Calculated properties

| formula | method | electron barrier height [eV] |
|---|---|---|
| indium(101)/rutile-structured titanium dioxide (101) interface | r2SCAN+rVV10 with HSE06 band edges | 0.334 |